An O atom (bonded to 2 Ga and 1 Zn; 3.75 Å from the defect) at interstitial H (charge -1; as a hydroxyl; nearest metals Ga at 2.5 Å, Zn at 2.5 Å, Zn at 2.5 Å, Zn at 2.6 Å and Ga at 2.7 Å) in a-Ga-Zn-O (cation ratio Ga:Zn = 2:1) was studied in r2SCAN (remark: such values missed their lab check; a learned potential made the glass; metals trap two of the electrons; includes a lasting rearrangement of the glass), where its oxygen-17 quadrupolar coupling C_Q equals 4.31 MHz and its EFG asymmetry parameter η equals 0.38.
An O atom (bonded to 2 Ga and 1 Zn; 2.95 Å from the defect) at an O vacancy holding one H (charge +1; as H on metal; the missing O was bonded to 2 Ga and 1 Zn; nearest metals Ga at 1.7 Å, Zn at 2.0 Å, Ga at 2.9 Å, Zn at 3.1 Å and Ga at 3.4 Å) in a-Ga-Zn-O (cation ratio Ga:Zn = 1:5) was studied in LAK on r²SCAN geometries (remark: such values missed their lab check; a learned potential made the glass), where its oxygen-17 quadrupolar coupling C_Q equals 4.66 MHz.
Within r²SCAN+rVV10, a zero-bias MIM junction of FE Hf0.5Zr0.5O2(001) (Pca2_1) with W(110) on both sides (8 cation planes thick, ordered alloy, bcc W strained to fit the film, abrupt single-domain model, polarization counted from cubic fluorite, with Nb in place of the metal of the electrode's first plane at its top interface, polarized toward the top interface, at the interface that the polarization points away from) (remark: not checked against measurements) is found to have an areal number density of film Hf to electrode W contacts of 15.1 per nm², a length of the shortest contact between hafnium in the film and tungsten in the electrode of 2.93 Å and an average Hf(film)–W(electrode) contact distance of 3.51 Å.
the aqueous conversion of [WCl(OH)5]²⁻ (octahedral, triplet) to [WOCl(OH)3]²⁻ (trigonal bipyramidal, singlet) (balanced by liquid water) was studied in LC-ωPBE-D3(BJ)/SMD//B3LYP-D4 with no outer waters (remark: not checked against measurements), where its change in standard Gibbs free energy at 25 °C equals 59.9 kJ/mol.
A Te-site vacancy in ZnTe (No. 216) (total magnetic moment 1 μB for q = +1 and 0 μB for q = 0) was studied in DD-r²SCAN (remark: one charge is never the lowest (negative U)), where its (+/0) defect level above the top of the valence band equals 0.70 eV and its (+/0) defect level below the bottom of the conduction band equals 1.79 eV.
the reaction Ru(Me-amd)2(CO)2* → Ru(Me-amd)(CO)2* + Me-amd* on Ru(10-15) precovered with 11.8 H per nm² (1.69 nm² cell, Me-amd: N,N'-dimethylacetamidinate) was studied in harmonic transition-state theory on rev-vdW-DF2 (remark: this method missed its lab check on clean surfaces' barriers; an adsorbed state may be short-lived; the barrier may be far too high, as the path may not begin at the reactant's lowest pose; the saddle has no imaginary mode on a rigid slab; may be too fast, as any rise to the separated fragments isn't counted), where its log10(kf/s⁻¹) at 200 °C equals 6.4, its log10(kf/s⁻¹) at 300 °C equals 7.6 and its log10(kf/s⁻¹) at 400 °C equals 8.4.
Pt diffusing by the vacancy mechanism in TiSi2 (No. 63) (substituting for Ti, with an Ti vacancy partner, cell setting a < c < b) was studied in r2SCAN, where its q_Bader(Pt) at the transition state equals -1.94 e, its m_Pt at the TS equals 0 Bohr magnetons, its transition-state relaxation volume equals 10.2 Å³, its minimum Pt-Si distance at the transition state equals 2.32 Å and its minimum Pt-Ti distance at the transition state equals 2.90 Å.
GaAlAs2 (P-4m2) with a substitutional Cd concentration of 6.8×10²⁰/cm³ (6.25% of Al lattice sites) (ordered alloy, neutral dopants in a periodic supercell, undoped r2SCAN lattice parameters, without SOC) was studied in TASK on r²SCAN geometries (remark: not checked against measurements), where its doped-to-undoped band velocity ratio at the Fermi surface, corrected for supercell band folding equals 0.94, its retained spectral weight (unfolded band, Fermi surface) equals 80 %, its cadmium admixture in the band at the Fermi energy equals 4.9 % and its projected weight of the undoped band on the atom to be replaced, at the Fermi surface equals 0.5 %.
Within PBEsol ΔSCF on r²SCAN+rVV10 geometries, a surface O atom (bonded to La, and to C of the adsorbate; 1.8 Å above the adsorbate-free surface's top heavy atom) beside intact adsorbed Mo(CO)6 on clean hexagonal La2O3(0001) (θ = 0.83 nm⁻²) (remark: its lab check passed, but had no case like this; the substrate's O line converged slowly; a bond of the surface opens; a little less sure, as it converged slowly) is found to have an O 1s binding energy shift relative to the substrate peak of 2.01 eV.
The reaction O-H* + MoO2Cl2 → O-MoO2Cl* + HCl (first ligand exchange) on hydroxylated monoclinic-phase HfO2(-111) at 2.3 terminal OH, 2.3 bridging OH and 2.3 H2O per nm² (1.31 nm² supercell) was studied in HSE06-D3(BJ)//r²SCAN+rVV10, where its computed gap between the highest occupied and lowest unoccupied levels of the unreacted thin slab (surface states included) equals 5.85 eV, its energy of the slab's highest occupied state with respect to vacuum prior to reaction equals -7.28 eV and its E_LUMO of the slab vs. vacuum (before the step) equals -1.43 eV.
the reaction Ru(chd)(CO)* → Ru(chd)* + CO* on Al/Ru-terminated RuAl(110) (chd: 1,3-cyclohexadiene) was studied in rev-vdW-DF2 (remark: this method puts whole depositions too far uphill), where its reaction energy with each species adsorbed separately equals -0.11 eV.
A substitutional Fe impurity at the Si site in Ni3Si (No. 221) was studied in RPBE on r²SCAN geometries (remark: not checked against measurements), where its solution energy of Fe relative to bulk Fe and bulk Si equals 1.73 eV.
An O atom (bonded to 2 Ga and 1 Zn; 2.52 Å from the defect) at an O vacancy with one H 4.2 Å away (charge -1; as H on metal; the missing O was bonded to 2 In and 1 Zn; the metals nearest to the vacant site are In at 1.6 Å, In at 1.8 Å, Zn at 2.2 Å, Zn at 2.6 Å and In at 3.4 Å) in a-InGaZnO4 (low density, 5.24 g/cc) was studied in HSE06 on r²SCAN geometries (remark: such values missed their lab check; a learned potential made the glass; metals trap two of the electrons, and in HSE06 such forms are almost never as stable as charge +1), where its oxygen-17 quadrupolar coupling C_Q equals 5.02 MHz.
Within r²SCAN+rVV10, the reaction Hf-N + H2 → Hf-H + H-N of one molecule with one Hf-N bond in Hf2Si2O5N2 glass (scission of a representative 2.41 Å bond, with 5 O and 3 N around the attacked hafnium and 2 Si and 2 Hf around the leaving nitrogen, whose other bonds lie 90°, 97° and 129° from it) (remark: not checked against measurements; a learned potential made the glass; the search is unsure in glasses with a metal) is found to have an E(pre-reaction complex) − E(empty glass) − E(free molecule) of 0.44 eV.
An O atom (bonded to 1 Ga and 2 Zn at 1.81 to 1.94 Å) in amorphous InGaZnO_x (In/Ga/Zn molar ratio 1/3/6) (quenched, defect-free, sample ID 5) was studied in HSE06 on r²SCAN geometries (remark: such values missed their lab check; a learned potential made the glass), where its oxygen-17 quadrupolar coupling C_Q equals 5.59 MHz.
the second TS of NH3-promoted hydrolytic Si–N bond scission in aqueous Si(CH3)(NH2)2-NHSiH3 (a molecular model of SiCN) (3 further explicit waters, etchant at 1 mol/L, associative path; at this point: H transfer) was studied in ωB97M-V/SMD//B3LYP-D4, where its Wiberg index of the scissile Si–N bond to the leaving group equals 0.73, its IAO charge on the central Si atom equals 1.64 e and its partial charge on the leaving nitrogen from intrinsic atomic orbital analysis equals -1.17 e.